First-principles data

PET-MAD-S 1.6 (machine-learned potential) predicts that the (101) surface of TlAlPo2 in I4/mcm (10.7 Å film) has a surface energy of 0.35 J/m^2.